Calculated properties

- Nb3Ru2Au (#123): r2SCAN meta-GGA V/N 16.5 A^3/atom
- Mn2AsP (#187): r2SCAN meta-GGA intraband plasma frequency 3.14 eV, RMS Fermi velocity 3.66 ×10⁵ m/s, bulk resistivity × electron mean free path 20.3 ×10⁻¹⁶ Ω m², minimum unscreened plasma frequency 3.10 eV, maximum plasma frequency 3.16 eV, ρλ product along the best axis 17.3 ×10⁻¹⁶ Ω m²